Computed values

1. hexagonal Bi2Ge3O9 (space group P6_3/m), at 300 K: DFT (r2SCAN) frequency below which heat is carried (50%) 36 cm-1, frequency below which heat is carried (90%) 259 cm-1
2. tetragonal Bi2Ca2CsRb (space group P4mm), at 300 K: r2SCAN+rVV10 frequency below which heat is carried (50%) 31 cm-1, frequency below which heat is carried (90%) 169 cm-1
3. monoclinic GaO6PdTe (space group C2/c), at 300 K: DFT (r2SCAN) frequency below which heat is carried (50%) 78 cm-1, frequency below which heat is carried (90%) 178 cm-1
4. rhombohedral zinc tin arsenide (space group R3m), at 300 K: r2SCAN+rVV10 frequency below which heat is carried (50%) 43 cm-1, frequency below which heat is carried (90%) 81 cm-1
5. orthorhombic calcium metaniobate (space group Pbcn), at 300 K: DFT (r2SCAN) frequency below which heat is carried (50%) 67 cm-1, frequency below which heat is carried (90%) 228 cm-1
6. monoclinic ClEuO3Ti (space group C2/m), at 600 K: DFT (r2SCAN) frequency below which heat is carried (50%) 59 cm-1, frequency below which heat is carried (90%) 293 cm-1
7. monoclinic B2CaO6Sr2 (space group C2/m), at 600 K: DFT (r2SCAN) frequency below which heat is carried (50%) 67 cm-1, frequency below which heat is carried (90%) 311 cm-1
8. cubic Ag3NbTe4 (space group P-43m), at 300 K: r2SCAN+rVV10 frequency below which heat is carried (50%) 17 cm-1, frequency below which heat is carried (90%) 45 cm-1
9. orthorhombic Mn2O5Sr2 (space group Pbam), at 600 K: r2SCAN+U frequency below which heat is carried (50%) 80 cm-1, frequency below which heat is carried (90%) 286 cm-1
10. rhombohedral P2S6Sc (space group R3), at 600 K: r2SCAN+rVV10 frequency below which heat is carried (50%) 41 cm-1, frequency below which heat is carried (90%) 85 cm-1
11. hexagonal CuHo3S7Si (space group P6_3), at 600 K: DFT (r2SCAN) frequency below which heat is carried (50%) 38 cm-1, frequency below which heat is carried (90%) 98 cm-1
12. triclinic Tl2Ni(H2P2O7)2·2H2O (space group P-1), at 300 K: r2SCAN+U+rVV10 frequency below which heat is carried (50%) 40 cm-1, frequency below which heat is carried (90%) 337 cm-1
13. tetragonal Cu2Te4W (space group P-42m), at 300 K: r2SCAN+rVV10 frequency below which heat is carried (50%) 30 cm-1, frequency below which heat is carried (90%) 67 cm-1
14. brownmillerite-type dicalcium ferrite, at 300 K: r2SCAN+U frequency below which heat is carried (50%) 59 cm-1, frequency below which heat is carried (90%) 246 cm-1
15. SrTaO3 (space group Pnma), at 600 K: DFT (r2SCAN) frequency below which heat is carried (50%) 142 cm-1, frequency below which heat is carried (90%) 403 cm-1
16. rhombohedral BiO6ScZn2 (space group R3), at 300 K: DFT (r2SCAN) frequency below which heat is carried (50%) 46 cm-1, frequency below which heat is carried (90%) 163 cm-1